{"compound": "Li2UBr6", "space_group": "P-31c", "method": "r²SCAN+rVV10", "electrons per atom (filled shells, U 6d)": 2.2, "electrons per atom (filled shells, U 5f)": 2.9, "band centre from the valence band top (filled shells, U 5f) [eV]": -0.75, "electrons per atom (filled shells, Br 4p)": 5.4, "band centre from the valence band top (filled shells, Br 4p) [eV]": -2.62}
{"compound": "GaNiPd3", "space_group": "C2/m", "method": "r2SCAN", "electrons per atom (filled shells, Ga 4p)": 2.1, "band centre from the Fermi level (filled shells, Ga 4p) [eV]": -4.19}
{"compound": "Cu3F12K4Pd", "space_group": "P42/mmc", "method": "r²SCAN+U", "electrons per atom (filled shells, F 2p)": 5.7, "band centre from the valence band top (filled shells, F 2p) [eV]": -4.15}
{"compound": "CoK2O12Te3", "space_group": "R-3m", "method": "r2SCAN", "electrons per atom (filled shells, Te 5p)": 1.3, "band centre from the valence band top (filled shells, Te 5p) [eV]": -6.40, "electrons per atom (filled shells, O 2p)": 5.0, "band centre from the valence band top (filled shells, O 2p) [eV]": -3.16}
{"compound": "FNPu", "space_group": "P4/nmm", "method": "r2SCAN", "electrons per atom (filled shells, Pu 6d)": 1.4, "band centre from the valence band top (filled shells, Pu 6d) [eV]": -3.95, "electrons per atom (filled shells, Pu 5f)": 4.9, "band centre from the valence band top (filled shells, Pu 5f) [eV]": -1.45, "electrons per atom (filled shells, N 2p)": 3.7, "band centre from the valence band top (filled shells, N 2p) [eV]": -2.85}
{"compound": "N2PSr6", "space_group": "R-3", "method": "r²SCAN+rVV10", "electrons per atom (filled shells, P 3p)": 4.9, "band centre from the valence band top (filled shells, P 3p) [eV]": -1.86, "electrons per atom (filled shells, N 2p)": 4.8, "band centre from the valence band top (filled shells, N 2p) [eV]": -1.89}
{"compound": "Co2Ni3Pt3", "space_group": "Pmmm", "method": "r2SCAN", "electrons per atom (filled shells, Co 3d)": 7.6, "band centre from the Fermi level (filled shells, Co 3d) [eV]": -2.73, "electrons per atom (filled shells, Ni 3d)": 8.7, "band centre from the Fermi level (filled shells, Ni 3d) [eV]": -2.22, "electrons per atom (filled shells, Pt 5d)": 9.0, "band centre from the Fermi level (filled shells, Pt 5d) [eV]": -3.85}
{"compound": "Cl8Hg2NiTl2", "space_group": "C2/m", "method": "r²SCAN+U+rVV10", "electrons per atom (filled shells, Tl 6s)": 2.0, "band centre from the valence band top (filled shells, Tl 6s) [eV]": -2.67, "electrons per atom (filled shells, Tl 6p)": 0.8, "electrons per atom (filled shells, Hg 5d)": 9.9, "band centre from the valence band top (filled shells, Hg 5d) [eV]": -5.99, "electrons per atom (filled shells, Ni 3d)": 8.2}
{"compound": "Ag2RhSe6V2", "space_group": "P-1", "method": "r2SCAN", "electrons per atom (filled shells, Se 4p)": 4.5, "band centre from the valence band top (filled shells, Se 4p) [eV]": -3.27}
{"compound": "Mn3As", "space_group": "I4/mmm", "method": "r2SCAN", "electrons per atom (filled shells, Mn 3d)": 5.7, "band centre from the Fermi level (filled shells, Mn 3d) [eV]": -2.97, "electrons per atom (filled shells, As 4s)": 1.7, "band centre from the Fermi level (filled shells, As 4s) [eV]": -12.39, "electrons per atom (filled shells, As 4p)": 4.1, "band centre from the Fermi level (filled shells, As 4p) [eV]": -4.94}
{"compound": "RbTeF6", "space_group": "R-3m", "method": "r2SCAN", "electrons per atom (filled shells, F 2p)": 5.5, "band centre from the valence band top (filled shells, F 2p) [eV]": -4.92}
{"compound": "Ba4SbP", "space_group": "C2/c", "method": "r²SCAN+rVV10", "electrons per atom (filled shells, Ba 5p)": 6.0, "band centre from the valence band top (filled shells, Ba 5p) [eV]": -14.50, "electrons per atom (filled shells, Sb 5s)": 1.8, "band centre from the valence band top (filled shells, Sb 5s) [eV]": -8.90, "electrons per atom (filled shells, Sb 5p)": 4.9, "band centre from the valence band top (filled shells, Sb 5p) [eV]": -2.15}